Calculated properties

Zn5Te4S in I-4m2, tetragonal, substrate: MgO(001) | r2SCAN+rVV10 | lattice mismatch strain with the MgO(001) substrate at the best simple match 0.4 % | strain ε of the best symmetry-retaining coincidence lattice with MgO(001) 0.4 % | minimum coincidence cell area A_min on MgO(001) for misfit up to 2% 18 Å²